Computed values

According to r²SCAN + SOC, Ti2RuPdSb2 (titanium ruthenium palladium antimonide) (I-42d) has a valence-band split-off energy of 0.13 eV, a valence-band spin splitting Δ_v of 0.00 meV and a conduction-band spin splitting of 0.00 meV.
According to r²SCAN + SOC, Ca6HfS8 (calcium hafnium sulfide) (Fm-3m) has a valence-band split-off energy of 0.12 eV, a valence-band spin splitting Δ_v of 0.00 meV, a valence-band spin-splitting coefficient α of 0.00 eV Å, a conduction-band spin-orbit splitting Δ_SO of 0.093 eV and a conduction-band spin splitting of 0.00 meV.
According to r²SCAN + SOC, MgBeSe2 (magnesium beryllium selenide) (I-42d) has a valence-band split-off energy of 0.40 eV, a valence-band spin splitting Δ_v of 0.00 meV and a conduction-band spin splitting of 0.00 meV.
At the r²SCAN + SOC level, Ba2SrCaS4 (barium strontium calcium sulfide) (P2/m) shows a valence-band split-off energy of 0.12 eV, a valence-band spin splitting Δ_v of 0.00 meV, a valence-band spin-splitting coefficient α of 0.00 eV Å, a conduction-band spin splitting of 0.00 meV and a linear spin-splitting coefficient of the conduction band of 0.00 eV Å.
At the r²SCAN + SOC level, Sr4Sb6O19 (I23) shows a valence-band split-off energy of 0.008 eV, a valence-band spin splitting Δ_v of 0.00 meV and a conduction-band spin splitting of 0.00 meV.
At the r²SCAN + SOC level, Ca3LaP3 (calcium lanthanum phosphide) (P213) shows a valence-band split-off energy of 0.054 eV, a valence-band spin splitting Δ_v of 0.00 meV and a conduction-band spin splitting of 0.00 meV.
At the r²SCAN + SOC level, Ag3InTiSe4 (silver indium titanium selenide) (P-43m) shows a valence-band split-off energy of 0.048 eV, a valence-band spin splitting Δ_v of 0.00 meV, a conduction-band spin splitting of 13 meV and a linear spin-splitting coefficient of the conduction band of 0.16 eV Å.
According to r²SCAN + SOC, Sc2Te3 (scandium(III) telluride) (R-3) has a valence-band split-off energy of 0.96 eV, a valence-band spin splitting Δ_v of 0.00 meV, a valence-band spin-splitting coefficient α of 0.00 eV Å, a conduction-band spin splitting of 0.00 meV and a linear spin-splitting coefficient of the conduction band of 0.00 eV Å.